First-principles data

Na2MgPt2O6 (C2/m); r²SCAN shifted to the HSE06 gap; static refractive index n(0): 2.12; high-frequency dielectric constant ε_∞: 4.50; real part of the complex refractive index at 589 nm: 2.19; double refraction at long wavelengths: 0.266; optical birefringence at 589 nm: 0.302; Abbe value: 21
tetragonal Mo2B (I4/mcm); r2SCAN; unscreened plasma energy of the conduction electrons: 5.83 eV; minimum Drude plasma frequency over polarization directions: 5.57 eV; fraction of incident sunlight absorbed by an opaque specimen: 39 %; light transmittance τ_v of a 10 nm layer: 15 %; spectral width of the indefinite-permittivity range: 0.00 eV; average interband ε₂ between 800 and 2500 nm: 31
Hf2ON2 (C2/c); r2SCAN; effective mass of holes in the [10−1] direction: 1.3 m0; b-axis hole mass m_h,b: 2.0 m0; m_h* at 24° from [101]: 3.0 m0
CaIrPdSn2 (P4/nmm); r2SCAN; average partial charge on calcium by Bader partitioning: 1.47 e; average partial charge on iridium by Bader partitioning: -1.53 e; average partial charge on palladium by Bader partitioning: -0.78 e; average partial charge on tin by Bader partitioning: 0.42 e